Calculated properties

regular Ge-Ge bond plus H near the GeO₂-on-Ge(001) interface, Ge side of interface 1, d = 1.1 Å; DFT-r2SCAN (remark: one site in one model; a metastable level in HSE06; the passivant doesn't stay bonded at the defect; the defect moves or rebonds away from this site; includes a wider rearrangement of the stack; the same calculation in HSE06 missed its lab check); energy of the +1/0 charge transition level above the valence-band maximum of germanium: 0.23 eV